First-principles data

Task: estimate the BEEF-vdW result for Sb3Se4 (C2/m).
Answer: density of states within about 0.2 eV of the Fermi energy 0.232 states/eV per atom

Q: What does HSE06 give for the (11-20) surface of CoAu2AgIn (P3m1) (6.5 Å film)?
A: The density of states within about 0.2 eV of the Fermi energy is 0.308 states/eV per atom, the spin polarisation of the electronic states near the Fermi level is -5.02 % and the maximum atom-resolved spin moment is 2.061 μB.

Task: estimate the v2-sregTM result for Sr2Ag (I4/mcm).
Answer: density of states within about 0.2 eV of the Fermi energy 0.869 states/eV per atom

Task: estimate the HSE06 result for a (10-10)-oriented Cr3V3Ge2 surface (R32, #155) (film thickness 9.4 Å).
Answer: density of states within about 0.2 eV of the Fermi energy 0.466 states/eV per atom

Task: estimate the LDA (VWN) result for BiLa3S2 (P-3m1, #164).
Answer: density of states within about 0.2 eV of the Fermi energy 0.516 states/eV per atom

Task: estimate the rev-vdW-DF2 result for a (1 1 0)-oriented Pd5RuGeSi2 surface (Amm2, #38) (film thickness 6.9 Å).
Answer: density of states within about 0.2 eV of the Fermi energy 0.489 states/eV per atom

Q: What does HSE06 give for the (001) surface of Nb2W (I4/mmm) (14.6 Å film)?
A: The density of states within about 0.2 eV of the Fermi energy is 0.716 states/eV per atom.

Task: estimate the r²SCAN result for a thin film exposing the (010) face of IrTiHf2O8 (~10 Å slab cut parallel to the {110} planes of the tetragonal parent structure).
Answer: density of states within about 0.2 eV of the Fermi energy 0.193 states/eV per atom, spin polarisation of the electronic states near the Fermi level -94.40 % and maximum atom-resolved spin moment 0.861 μB

Q: What does r²SCAN give for a (11-20)-oriented RuMoGe surface (P-6m2, #187) (film thickness 8.4 Å)?
A: The density of states within about 0.2 eV of the Fermi energy is 0.823 states/eV per atom.

Q: What does TM give for NbZrN (P4/nmm, #129)?
A: The density of states within about 0.2 eV of the Fermi energy is 0.483 states/eV per atom.

Q: What does HISS give for a (0 1 0)-oriented Zn5Sc6Si surface (Cmmm, #65) (film thickness 7.0 Å)?
A: The density of states within about 0.2 eV of the Fermi energy is 0.615 states/eV per atom.

Q: What does HSE06 give for a thin film exposing the (001) face of Rh2B (about 8 Å thick, with ruthenium in place of the outermost rhodium)?
A: The density of states within about 0.2 eV of the Fermi energy is 0.738 states/eV per atom.

Task: estimate the r2SCAN+rVV10 result for a (11-20)-oriented Ni4LaCaGe2 surface (P-6m2, #187) (film thickness 10.2 Å).
Answer: density of states within about 0.2 eV of the Fermi energy 0.647 states/eV per atom

Task: estimate the r²SCAN result for a (1 0 0)-oriented AuPdV surface (I4mm, #107) (film thickness 11.0 Å).
Answer: density of states within about 0.2 eV of the Fermi energy 0.898 states/eV per atom

Q: What does r2SCAN+SOC give for a (1 0 0)-oriented AlAg7 surface (I4/mmm, #139) (film thickness 8.1 Å)?
A: The density of states within about 0.2 eV of the Fermi energy is 0.339 states/eV per atom.

Q: What does PBEsol+SOC give for Mn2TaS6 (C2/m, #12)?
A: The density of states within about 0.2 eV of the Fermi energy is 0.412 states/eV per atom, the maximum atom-resolved spin moment is 2.607 μB and the largest magnitude of the atomic orbital moment μL is 0.006 μB.